DFT-PBEsol predicts that the band of the symmetric Mo-C stretch of C bonded to three Mo and O (one mode per cell) at the reacting site after the step CoCp(CO)2 → Co(C5H5)(CO)* + CO* on adsorbate-free Mo(110) (1.1 nm² per periodic cell) (remark: the product may have lower forms) has a mean length of the stretching bonds of 2.076 Å.